Crystal & Space group & Case & Theory & Result \\
\hline
trigonal Ru2Co & P-3m1 & - & DFT-PBEsol & a 2.619 Å; lattice constant c 6.281 Å; density ρ 11.62 g/cm3; mean nearest-neighbor separation 2.556 Å; minimum interatomic distance 2.556 Å \\
monoclinic BeP2 & C2/c & Al replacing P (site 1 of 5), 1 in every 16 substituted & DFT (r2SCAN) & a 10.02 Å; length of lattice vector b 10.23 Å; lattice constant c 7.898 Å; ⟨d⟩ from the doped site to its 4 NNs 2.364 Å; ΔV/V (per-atom volumes) 2.057 % \\
Cs2LiAlCl6 & Fm-3m & Pb substituting for Al, 1 in 4 & DFT (r2SCAN) & a 10.22 Å; ⟨d⟩ from the doped site to its 6 NNs 2.686 Å; ΔV/V (per-atom volumes) 4.149 % \\
NaLiY2F8 & Cmcm & Cl substituting for F (next to 1 Na and 2 Y), 1 in 16 & hybrid DFT (HSE06) & a 10.96 Å; length of lattice vector b 8.377 Å; lattice constant c 7.098 Å; ⟨d⟩ from the doped site to its 3 NNs 2.711 Å; ΔV/V (per-atom volumes) 6.279 % \\